First-principles data

CaBe2Ge2-type SrPd2Sb2
functional: DFT (r2SCAN)
ΔE_f: -0.8 eV/atom

monoclinic La3Pd2Cu4 (C2/m)
functional: DFT (r2SCAN)
ΔE_f: -0.4 eV/atom

monoclinic Ba2(PO4)I (P21/c)
functional: DFT (r2SCAN)
ΔE_f: -3.0 eV/atom

orthorhombic BaCa2Au6 (Immm)
functional: DFT (r2SCAN)
ΔE_f: -0.7 eV/atom

orthorhombic Zr2Cu2Al3 (Cmcm)
functional: DFT (r2SCAN)
ΔE_f: -0.4 eV/atom

tetragonal Rh4AuZn5 (P4/mmm)
functional: DFT (r2SCAN)
ΔE_f: -0.4 eV/atom

orthorhombic ScInO2Cl2 (Pmm2)
functional: r2SCAN+rVV10
ΔE_f: -2.5 eV/atom

CsTl2IF2 (P21/m)
functional: r2SCAN+rVV10
ΔE_f: -1.8 eV/atom

monoclinic YSbS3 (P21/m)
functional: r2SCAN+rVV10
ΔE_f: -1.3 eV/atom

tetragonal MnAgGa2 (P4/mmm)
functional: DFT (r2SCAN)
ΔE_f: -0.1 eV/atom

rhombohedral Ta7Mn6 (R-3m)
functional: DFT (r2SCAN)
ΔE_f: -0.1 eV/atom

C12H16N6O2 (C2/c)
functional: r2SCAN+rVV10
ΔE_f: -0.2 eV/atom

hexagonal Fr2S2O6 (P63mc)
functional: DFT (r2SCAN)
ΔE_f: -1.8 eV/atom

cubic Co2MnSe4 (Fd-3m)
functional: DFT (r2SCAN)
ΔE_f: -0.5 eV/atom

orthorhombic CsSmHgTe3 (Cmcm)
functional: r2SCAN+rVV10
ΔE_f: -1.2 eV/atom

orthorhombic Nb2Co2Zn (Immm)
functional: DFT (r2SCAN)
ΔE_f: 0.0 eV/atom

orthorhombic MnCu6Zn5 (Immm)
functional: DFT (r2SCAN)
ΔE_f: -0.1 eV/atom

CoMnTe (F-43m)
functional: DFT (r2SCAN)
ΔE_f: -0.1 eV/atom

orthorhombic Ba2CaAlSn2 (Ibam)
functional: DFT (r2SCAN)
ΔE_f: -0.6 eV/atom

hexagonal Li2Ni12P7 (P-6)
functional: DFT (r2SCAN)
ΔE_f: -0.6 eV/atom

orthorhombic CaY2Se4 (Cmcm)
functional: r2SCAN+rVV10
ΔE_f: -2.2 eV/atom

SrZn(AsO4)(OH) (P212121)
functional: DFT (r2SCAN)
ΔE_f: -2.0 eV/atom

monoclinic Tm5S7 (C2/m)
functional: DFT (r2SCAN)
ΔE_f: -2.4 eV/atom

tetragonal CaMgZn2Al (I-4m2)
functional: DFT (r2SCAN)
ΔE_f: -0.2 eV/atom

orthorhombic La3NiGa8Al2 (Pmmm)
functional: DFT (r2SCAN)
ΔE_f: -0.7 eV/atom

monoclinic K2NaTlCl6 (P21/c)
functional: r2SCAN+rVV10
ΔE_f: -1.8 eV/atom

rhombohedral Cu3GaCr8Se16 (R3m)
functional: DFT (r2SCAN)
ΔE_f: -0.7 eV/atom

ZnAl6 (Cmcm)
functional: DFT (r2SCAN)
ΔE_f: 0.1 eV/atom

orthorhombic Co2Ni (Pnma)
functional: DFT (r2SCAN)
ΔE_f: 0.0 eV/atom

Ni5GaSi (P4/mmm)
functional: DFT (r2SCAN)
ΔE_f: -0.3 eV/atom

tetragonal Li3Ni2H7 (I4/mmm)
functional: DFT (r2SCAN)
ΔE_f: -0.3 eV/atom

orthorhombic TiRh2 (Cmmm)
functional: DFT (r2SCAN)
ΔE_f: -0.8 eV/atom